{"formula": "Mg3Hf3Zr", "sg": "P63/m", "case": "neutral Zr vacancy, 28-atom cell, from the pure elements", "xc": "PBEsol", "defect formation energy [eV]": 2.67}
{"formula": "ordered SnSe₀.₈₇₅S₀.₁₂₅", "sg": "P1, triclinic", "xc": "rev-vdW-DF2", "volume per atom [A^3/atom]": 26.8}
{"formula": "RuNiCu2", "sg": "R3m", "case": "(11-20) surface, 3.9 Å film", "xc": "HSE06", "calculated band gap [eV]": 0.00}
{"formula": "L12 Ir₃Ta", "case": "substitutional gold on the iridium site, 1 of 24 replaced", "xc": "HSE06", "density of electronic states g(E) within roughly 0.4 eV on either side of the Fermi level [states/eV per atom]": 0.263}
{"formula": "Cd₃Mg₂Se₃Te₂", "sg": "R3m, rhombohedral", "case": "(11-20) face, t_film = 8.8 Å", "xc": "r2SCAN", "conduction band minimum below the vacuum level [eV]": 3.80}
{"formula": "Cl₂H₂MnO", "sg": "Pnma, orthorhombic", "case": "(100) face, t_film = 8.9 Å", "xc": "N12", "IP [eV]": 5.48}
{"formula": "SeSr₃Te₂", "sg": "Immm, orthorhombic", "case": "(100) face, t_film = 9.1 Å", "xc": "HSE06", "calculated minimum direct energy gap [eV]": 2.597}
{"formula": "La-Pt compound La₄Pt", "sg": "I4/m, tetragonal", "case": "neutral carbon in an interstitial position, pure-element reservoirs, 25-atom supercell", "xc": "r2SCAN", "defect formation energy [eV]": -0.31}
{"formula": "Ti-Co-Cu compound TiCo₄Cu", "sg": "F-43m, cubic", "case": "substitutional zinc on the copper site, 1 of 4 replaced", "xc": "r2SCAN", "remark": "doubtful: it includes the strain energy of another functional's geometry", "substitutional energy [eV]": -0.40}
{"formula": "Cu₄Ge₂SSe₅", "sg": "P1, triclinic", "xc": "HSE12s", "calculated band gap [eV]": 0.97}
{"formula": "potassium platinum telluride K₂PtTe₂", "sg": "C2/m, monoclinic", "case": "substitutional antimony on the tellurium site, 1 of 14 replaced", "xc": "PET-OMat-S (machine-learned potential)", "substitutional energy [eV]": 1.01}
{"formula": "Tl3OAt", "sg": "P63/mmc", "xc": "PET-MAD-S 1.6 (machine-learned potential)", "remark": "without LO-TO splitting", "highest phonon wavenumber at q = 0 (without LO–TO splitting) [cm-1]": 304}
{"formula": "LaCuIn2", "case": "(001) film, about 11 Å thick (on the ordered crystal's own axes), with Ga for the outermost In", "xc": "PBEsol", "average nearest-neighbor distance ⟨dNN⟩ [Å]": 2.773, "thickness d from the bottommost to the topmost atom [Å]": 9.525, "distance from a substituent to the closest unsubstituted atom of the slab [Å]": 2.660}
{"formula": "lanthanum aluminum selenide La₂Al₂Se", "sg": "R-3m, rhombohedral", "case": "(11-20) face, t_film = 8.7 Å", "xc": "r2SCAN", "surface energy γ [J/m^2]": 1.15}
{"formula": "hafnium niobium vanadium carbide HfNb₂VC₄", "sg": "I4/mmm, tetragonal", "xc": "MACE-MPA-0 (machine-learned potential)", "bulk elastic modulus [GPa]": 288}
{"formula": "Ru-Pt-Ni compound Ru₃Pt₂Ni", "sg": "Cm, monoclinic", "case": "(010) face, t_film = 4.1 Å", "xc": "PBEsol", "work function [eV]": 4.93}